- triclinic IrP<sub>3</sub>O<sub>9</sub> (space group No. 2): r2SCAN elastic constant (C11) 71.8 GPa, elastic constant (C12) 10.5 GPa, elastic constant (C13) 22.8 GPa, elastic constant (C22) 47.9 GPa, elastic constant (C23) 4.5 GPa, elastic constant (C33) 62.8 GPa
- trigonal CrSe<sub>2</sub> (space group No. 164): r²SCAN+rVV10 elastic constant (C11) 109 GPa, elastic constant (C12) 35.7 GPa, elastic constant (C13) 30.0 GPa, elastic constant (C33) 57.7 GPa, elastic constant (C44) 15.2 GPa, elastic constant (C14) -6.2 GPa